Within DFT-PBE, cesium mercury bromide (CsHgBr$_{3}$) [Amm2] (at 0.5 GPa) is found to have a density ρ of 5.320 g/cm3, a mean distance to the closest neighbouring atom of 3.017 Å and a d$_{min}$(Hg–any atom) of 2.821 Å.
Within DFT-PBEsol, lithium hafnium molybdenum oxide (Li$_{2}$HfMoO$_{6}$) [R3] is found to have a density ρ of 5.756 g/cm3, a mean distance to the closest neighbouring atom of 1.937 Å, a lattice parameter a of 5.218 Å, a c of 14.11 Å and a mean distance d$_{avg}$ of the 6 nearest atoms from the Hf site of 2.077 Å.
Within DFT-PBE, cesium gold indium bromide (Cs$_{2}$AuInBr$_{6}$) [Fm$\bar{3}$m] is found to have a density ρ of 5.012 g/cm3, a mean distance to the closest neighbouring atom of 3.016 Å and a lattice parameter a of 11.19 Å.
the Ga-Pb compound GaPb [C2/m] was studied in DFT-PBEsol, where its density ρ equals 9.546 g/cm3, its mean distance to the closest neighbouring atom equals 2.963 Å, its lattice parameter a equals 11.22 Å, its unit-cell parameter b equals 3.418 Å, its c equals 5.409 Å and its interaxial angle β in the conventional cell equals 111.7 °.
Within DFT-PBE, ordered Al$_{0.5}$Ga$_{1.5}$O$_{3}$ [R3] is found to have a density ρ of 5.674 g/cm3, a mean distance to the closest neighbouring atom of 1.925 Å, a lattice parameter a of 4.996 Å, a c of 13.49 Å and a mean distance d$_{avg}$ of the 6 nearest atoms from the Al site of 1.942 Å.
Within DFT-PBE, copper titanium sulfide (CuTiS$_{2}$) [P$\bar{3}$m1] is found to have a density ρ of 4.747 g/cm3, a mean distance to the closest neighbouring atom of 2.485 Å, a lattice parameter a of 3.468 Å, a c of 5.894 Å and a mean distance d$_{avg}$ of the 6 nearest atoms from the Ti site of 2.484 Å.
Within PBE+D3(BJ), gallium oxide (Ga$_{4}$O$_{3}$) [P2$_{1}$/m] is found to have a density ρ of 5.833 g/cm3, a mean distance to the closest neighbouring atom of 2.070 Å, a lattice parameter a of 6.654 Å, a unit-cell parameter b of 2.930 Å, a c of 9.959 Å and an interaxial angle β in the conventional cell of 106.6 °.
osmium iridium telluride (OsIrTe$_{4}$) [P2/m] was studied in rVV10, where its density ρ equals 9.482 g/cm3, its mean distance to the closest neighbouring atom equals 2.704 Å, its lattice parameter a equals 5.709 Å, its unit-cell parameter b equals 3.969 Å, its c equals 6.900 Å and its interaxial angle β in the conventional cell equals 90.04 °.